orthorhombic NiSi (nickel monosilicide) in Pnma, no. 62, MnP-type structure, axes b < a < c, in tension along [010], other stresses relaxed by r2SCAN meta-GGA → stiffness of the softest long-wavelength acoustic wave (at 15.8% tensile strain) 10.4 GPa
unmodified AlN (10-10) surface, ordered monolayer of the thiol C8H18S (R-SH → RS* + H*, R = octyl, H* on a surface anion) by r2SCAN+rVV10 on rev-vdW-DF2 geometries (remark: not checked against measurements; a small difference, which magnifies errors) → reaction energy per added molecule (on going from 2.59 to 3.24 per nm², negative if favourable) -3.9 eV, reaction energy per added molecule (on going from 3.24 to 4.32 per nm², negative if favourable) -3.4 eV
amorphous SiO<sub>2</sub> film surface with an areal OH density of 4.1/nm², MoOCl4 adsorbed on a full inhibitor layer of butylphosphonic acid (bound by BuPO3H2 + OH* → PC4H10O3* + H2O; 3.4 per nm²), 1.45 nm² cell by transition-state theory on optB88-vdW//r2SCAN+rVV10 (remark: not checked against measurements; one patch of a glass that a learned potential made; the slab has a lower form; with estimated vibrations) → Arrhenius activation energy of molecular desorption (400 °C) 0.76 eV, log10 of the rate constant of molecular desorption in s⁻¹ (250 °C) 9.2, log10 of the rate constant of molecular desorption in s⁻¹ (400 °C) 10.9, log10 of the rate constant of molecular desorption in s⁻¹ (550 °C) 11.9
single gas-phase pair of neutral Tc and Pb atoms, lowest electronic state found, spin-unrestricted by scalar-relativistic r2SCAN → expectation value of S² (0.9 Å apart) 0.76, expectation value of S² (1 Å apart) 0.75, expectation value of S² (1.1 Å apart) 0.75, expectation value of S² (1.2 Å apart) 0.76, expectation value of S² (1.3 Å apart) 0.76, expectation value of S² (1.4 Å apart) 0.75
amorphous indium-gallium oxide (3:1 In:Ga), In atom (neighbours O at 2.01, 2.05, 2.10 and 2.18 Å; nearest metal In at 3.25 Å; 2.27 Å from the defect) at an O vacancy (charge +1; the missing O was bonded to 4 In; nearest metals In at 2.2 Å, In at 2.3 Å, In at 2.3 Å, In at 2.4 Å and In at 3.6 Å) by r2SCAN meta-GGA (remark: not checked against measurements; a learned potential made the glass; it may ionize in a larger cell; this method's Ga and In couplings were 30 to 70% too small in two measured radicals; the isotropic part lacks core polarization; this form is never the stable one in HSE06) → isotropic ¹¹⁵In hyperfine coupling 450 MHz, principal ¹¹⁵In hyperfine value (smallest in size) 429 MHz, principal ¹¹⁵In hyperfine value (middle in size) 432 MHz, principal ¹¹⁵In hyperfine value (largest in size) 488 MHz
gas-phase reaction ZnMe(dmae) → ZnMe + dmae, dmae: 2-dimethylaminoethoxo by a collision-limit estimate on PBE0-D3(BJ) (remark: not checked against measurements) → log10 of an upper bound on the high-pressure rate constant in s⁻¹ (200 °C) -22.7, log10 of an upper bound on the high-pressure rate constant in s⁻¹ (300 °C) -15.3, log10 of an upper bound on the high-pressure rate constant in s⁻¹ (400 °C) -10.2
gas-phase reaction Hf(CH3O)(MeCp)2(CH3) + cyclo[NHSiH2NHSiH2] → Hf(NHSiH2NHSiH2OCH3)(MeCp)2(CH3), second reactant: a molecular model of a silazane ring of two Si; surface modeled: silicon nitride by ωB97M-V//ωB97X-D3(BJ) (remark: not checked against measurements; a structure keeps a stray imaginary mode) → transition-state enthalpy at 298 K (relative to the separated reactants, singlet path, step 2 of 2) -68.2 kJ/mol
unimolecular gas-phase decomposition of Sr(O<sub>2</sub>CH)<sub>2</sub> to Sr(O<sub>2</sub>CH) + O<sub>2</sub>CH by r2SCAN-D4//ωB97X-D3(BJ) (remark: not checked against measurements) → bond dissociation energy at 0 K 5.33 eV
magnesium interstitial in amorphous Cu<sub>50</sub>Ta<sub>50</sub>, relaxed from the largest voids, mean over sites by r2SCAN meta-GGA (remark: this method missed its lab check; a learned potential made the glass; single hops understate the barrier to diffusion) → barrier of the easiest single hop 1.40 eV
ZrO<sub>2</sub> in the polar orthorhombic Pca2_1 structure with Gd replacing 6.25% and Si replacing 3.12% of the cations, charge-balanced by vacancies on 1.56% of the O sites, stress-free, one quasi-random Zr29Gd2SiO63 cell, lowest unconstrained path found for polarization reversal in 32 formula units by DFT (PBEsol) (remark: not checked against measurements; its saddle is one of uniform reversal) → switching barrier 31.2 meV per formula unit
hydroxylated β-Ga<sub>2</sub>O<sub>3</sub>(010) with 5.8 terminal and 5.8 bridging OH/nm², reaction O-H* + InCp → O-In* + CpH (first ligand exchange), 1.37 nm² cell by RPBE//r2SCAN+rVV10 (remark: r2SCAN+rVV10 missed its lab check on barriers) → activation barrier (from the adsorbed state) 0.80 eV, transition-state energy (relative to the separated reactants) 1.02 eV, reverse barrier (from the adsorbed products) 1.22 eV, overall barrier (largest rise from any state to a later one, desorption included) 1.02 eV
the reaction SiH3F* → SiH2F* + H* on Si-terminated NiSi2(111) by harmonic transition-state theory on optB88-vdW//rev-vdW-DF2 (remark: the same calculation in rev-vdW-DF2 missed its lab check on barriers) → log10 of the forward rate constant in s⁻¹ (200 °C) 3.9, log10 of the forward rate constant in s⁻¹ (300 °C) 5.3, log10 of the forward rate constant in s⁻¹ (400 °C) 6.3, log10 of the backward rate constant in s⁻¹ (300 °C, per site at unit coverages) 0.3, log10 of the reaction probability per collision from the gas (300 °C) -7.2
aqueous equilibrium [Au(H2O)2]⁺ + SO4²⁻ ⇌ [Au(SO4)(H2O)]⁻ + H2O, ligand, in any protonation state: sulfate by PBE0-D3(BJ)/SMD//B3LYP-D4 with no outer waters (remark: the same calculation in ωB97M-V/SMD missed its lab check; the method's mean absolute error on like measurements is 8.8 log units) → log10 of the binding constant at 25 °C 9.9
(100)-oriented silicon with a bare surface of tilted dimers in p(2×2) periodicity, etch step PF3(g) → F (on 1 Si) + PF2 (on 1 Si) (PF3 breaking its P-F bond), 1.18 nm² cell by HSE06-D3(BJ)//r2SCAN+rVV10 (remark: not checked against measurements; a higher saddle may lie on the way) → activation barrier (from the adsorbed state) 0.70 eV, transition-state energy (relative to the separated reactants) -0.29 eV
amorphous 1:3:2 indium-gallium-zinc oxide, O atom (bonded to 1 In, 1 Ga and 1 Zn; 1.85 Å from the defect) at interstitial H (charge -1; as a hydroxyl; nearest metals Zn at 2.5 Å, In at 2.7 Å, Ga at 2.8 Å, In at 2.8 Å and In at 3.0 Å) by r2SCAN meta-GGA (remark: not checked against measurements; a learned potential made the glass; metals trap two of the electrons, and in HSE06 such forms are almost never as stable as charge +1; includes a lasting rearrangement of the glass; without the cell's charged background, about 0.2 eV higher per unit of positive charge; with the core hole its sign may differ) → initial-state O 1s binding-energy shift (relative to its element's mean in the defect-free film) -0.03 eV, initial-state O 1s binding-energy shift (relative to the same atom without the defect) 0.23 eV
defect complex V_O + 2 F near the heterointerface of an amorphous HfO<sub>2</sub> film on amorphous InGaZnO<sub>4</sub>, 0.8 Å into the amorphous InGaZnO4 from interface 1 by r2SCAN meta-GGA (remark: one site in one model; a nearby site is lower; a lower state of another sort isn't counted; includes a wider rearrangement of the stack; a lower structure may be missing; not checked against measurements) → binding energy (positive if bound) relative to 2 separate atoms of interstitial F 5.0 Å into the amorphous InGaZnO4 (Fermi level at the VBM of amorphous InGaZnO4) 1.87 eV, binding energy (positive if bound) relative to 2 separate atoms of interstitial F 5.0 Å into the amorphous InGaZnO4 (Fermi level at mid-gap of amorphous InGaZnO4) 1.87 eV, binding energy (positive if bound) relative to 2 separate atoms of interstitial F 5.0 Å into the amorphous InGaZnO4 (Fermi level at the CBM of amorphous InGaZnO4) 1.87 eV
clean RuAl(110) surface with an adsorbed Ru_3 cluster, unreacted with the surface by r2SCAN+rVV10 (remark: this method missed its lab check; the slab's magnetism may be an artefact) → energy of the heaped or upright form less the flat-lying form 1.56 eV
amorphous 1:2:1 indium-gallium-zinc oxide, Ga atom (bonded to 4 O; 3.99 Å from the defect) at an O vacancy holding one H (charge -1; as H on metal; the missing O was bonded to 2 In and 1 Ga; nearest metals Ga at 1.6 Å, In at 1.9 Å, In at 2.3 Å, In at 3.2 Å and Zn at 3.3 Å) by r2SCAN meta-GGA (remark: not checked against measurements; a learned potential made the glass; metals trap two of the electrons, and in HSE06 such forms are almost never as stable as charge +1; without the cell's charged background, about 0.2 eV higher per unit of positive charge; with the core hole its sign may differ) → initial-state Ga 1s binding-energy shift (relative to its element's mean in the defect-free film) -0.05 eV, initial-state Ga 1s binding-energy shift (relative to the same atom without the defect) 0.08 eV
gas-phase dissociative ionization e⁻ + HfCp(NH2)3 → HfCp(NH2)2⁺ + NH2 + 2 e⁻ by B2GP-PLYP-D3(BJ)//ωB97X-D3(BJ) (remark: not checked against measurements) → thermochemical threshold energy at 0 K 9.89 eV
cubic Pt (platinum) in Fm-3m, no. 225, rhenium on a lattice site by DFT (PBEsol) (remark: this method missed its lab check) → isotropic principal value of the elastic dipole (positive if it expands the crystal) -1.6 eV
β-Si<sub>3</sub>N<sub>4</sub>(0001) with 6.0 NH<sub>2</sub> and 6.0 NH per nm², after adsorbing 4.0 HCl per nm², removal of one surface atom as NH3(g), 1.50 nm² cell by RPBE//r2SCAN+rVV10 (remark: not checked against measurements; an upper bound) → removal energy (at the easiest site found, with any ligands taken from the surface) 0.06 eV
Ir(EtCp)(CO)2 adsorbed on Ir(111) by optB88-vdW//rev-vdW-DF2 (remark: the same calculation in rev-vdW-DF2 missed its lab check on binding energies) → harmonic free energy of adsorption at 10 Pa (200 °C) -2.10 eV, harmonic free energy of adsorption at 10 Pa (300 °C) -1.78 eV, harmonic free energy of adsorption at 10 Pa (400 °C) -1.47 eV
monoclinic HfO2 in P21/c, Rh on Hf's site, net spin 2 μB at charge +1 and 1 μB at charge 0 by HISS (remark: the spin is unsure; the host also self-traps holes; such values missed their lab check) → vertical emission energy if radiative (hole capture at charge 0) 0.21 eV, vertical photoionization energy (hole release from charge +1) 2.05 eV
monoclinic ZrO2 in P21/c, Mg migration by the interstitial mechanism, path: the lowest for long-range travel, charge +2 by r2SCAN meta-GGA (remark: a rival form or path lies close; not checked against measurements) → lowest principal value of the saddle's elastic dipole less the ground state's orientation average (positive if it expands the crystal) 1.7 eV, middle principal value of the saddle's elastic dipole less the ground state's orientation average (positive if it expands the crystal) 9.7 eV, highest principal value of the saddle's elastic dipole less the ground state's orientation average (positive if it expands the crystal) 20.9 eV
Pca2_1 Hf<sub>0.5</sub>Zr<sub>0.5</sub>O<sub>2</sub> (111) slab in vacuum (5 cation layers), polar axis c, Hf and Zr in alternate planes, 1×2 cell, with 1 × (F⁻ added on the positive face and O replaced by F on the negative face) per 91 Å² cell by r2SCAN+rVV10 (remark: not checked against measurements) → polar displacement in the film's middle as a share of the bulk's (along the bulk's direction) 90 %, polar displacement of the cations relative to the anions in the film's middle (in-plane magnitude) 0.233 Å, polar displacement of the cations relative to the anions in the film's middle (toward the positive face) 0.121 Å
aqueous complexation of [Mg(H<sub>2</sub>O)<sub>6</sub>]²⁺ by C<sub>6</sub>H<sub>5</sub>O<sub>7</sub>³⁻ yielding [Mg(C<sub>6</sub>H<sub>5</sub>O<sub>7</sub>)(H<sub>2</sub>O)<sub>3</sub>]⁻ plus 3 H<sub>2</sub>O, ligand, in any protonation state: citrate by PBE0-D3(BJ)/SMD//B3LYP-D4 with 12 explicit outer waters (remark: the same calculation in ωB97M-V/SMD missed its lab check; the method's mean absolute error on like measurements is 2.2 log units) → log10 of the binding constant at 25 °C 13.7
electron-impact ion-pair formation from gas-phase CoF<sub>2</sub>(OH) giving CoF(OH)⁺ and F⁻ by CCSD(T)//ωB97X-D3(BJ) (remark: not checked against measurements) → thermochemical threshold energy at 0 K 10.04 eV
vanadium on W's site in free-standing monolayer WSe2 (2H) under 2% biaxial compression by HSE06 hybrid DFT (remark: depends on the cell's size; such values missed their lab check) → transition level above valence band (+1/0) -0.24 eV, transition level below conduction band (+1/0) 2.39 eV, transition level relative to the vacuum level (+1/0) -5.65 eV
gas-phase negative ion formation via e⁻ + CoFCl<sub>2</sub> → CoFCl⁻ + Cl by PBE0-D3(BJ)//ωB97X-D3(BJ) (remark: not checked against measurements) → thermochemical threshold energy at 0 K -0.10 eV
gaseous InH3⁺, doublet, in loosely held pieces, cation of: indium trihydride by ωB97X-D3(BJ) → Hirshfeld charge on the In atom 0.90 e, least positive Hirshfeld charge on one H atom -0.02 e, most positive Hirshfeld charge on one H atom 0.15 e, Hirshfeld spin population on the In atom 0.17, lowest Hirshfeld spin population on one H atom 0.02, highest Hirshfeld spin population on one H atom 0.79
Pca2₁ Hf<sub>0.5</sub>Zr<sub>0.5</sub>O<sub>2</sub> with 6.25% Ge on the cation sites, (111) film at +1% biaxial strain, one quasi-random Hf15Zr15Ge2O64 cell, uniform polarization reversal through the tetragonal structure by HSE06 on r2SCAN+rVV10 geometries (remark: the tetragonal structure is distorted) → theoretical band gap (at the transition state) 5.7 eV
Cu2O in Pn-3m, Sn on Cu's site, with the pure elements as reservoirs by rev-vdW-DF2 with HSE06 band edges (remark: not converged with the cell's size; not checked against measurements) → formation energy with Fermi level in mid gap 0.40 eV, most stable charge with Fermi level in mid gap 1 e